Simulation summary

| Crystal | Symmetry | Case | Functional | Remark | Result |
|---|---|---|---|---|---|
| AlZn3Ba4 | Pmm2, no. 25 | - | PET-OMAD-S (machine-learned potential) | - | cell volume per atom 34.0 A^3/atom |
| SnCdSeTe | P6_3mc, no. 186 | - | DFT-LDA | doubtful: it includes the strain energy of another functional's geometry | E_form -0.22 eV atom⁻¹ |
| Au2NiFe | P4mm, no. 99 | - | DFT (PBEsol) | - | E_form 0.06 eV atom⁻¹ |
| C4H10S | P1, no. 1 | - | rVV10 | - | E_form -0.21 eV atom⁻¹ |
| Rb2BaZn2S4 | P1 | - | PET-MAD-S 1.6 (machine-learned potential) | - | E_form -1.44 eV atom⁻¹ |
| Ba4AgGaO6 | Cmcm | at 20 GPa | B3LYP | - | calculated band gap 3.61 eV |
| VBaF6 | R-3m, no. 166 | - | ωB97X | - | calculated band gap 8.93 eV |
| Mn2Ga2Si | P-3m1 | -3% biaxial strain in the (0001) plane, other dimensions held | DFT-LDA | - | average DOS within approximately ±0.2 eV of the Fermi level 0.835 states/eV per atom; spin polarisation near the Fermi level -23.71 %; maximum local spin moment 1.173 μ_B; spin-orbit-induced magnetic anisotropy energy (positive for an easy axis) 0.069 meV per atom; K_u 0.883 MJ/m³; m_L (most magnetic element) 0.028 μ_B |
| AlNi | C2/m | -1.5% biaxial strain in the (001) plane | MEAM (force field) | doubtful: it relaxed to a cell whose proportions differ from the given one's by over 8% | ΔE vs. the undeformed cell 5.120 meV per atom; ⟨σ_∥⟩ (tension positive) -4.304 GPa |
| CrHf8 | I4/mmm, no. 139 | in the unit cell of Nb8Cr | r2SCAN meta-GGA | - | average DOS within approximately ±0.2 eV of the Fermi level 1.283 states/eV per atom |
| C3H3P7S3 | P-1 | - | rVV10 | - | Voigt–Reuss–Hill shear modulus 6.54 GPa; E_VRH 17.02 GPa; Poisson's ratio (Voigt–Reuss–Hill average) 0.300 |
| Hf4Se7Te | P3m1, no. 156 | -1.5% isotropic strain within the (0001) plane | TASK | - | average DOS within approximately ±0.4 eV of the Fermi level 0.118 states/eV per atom |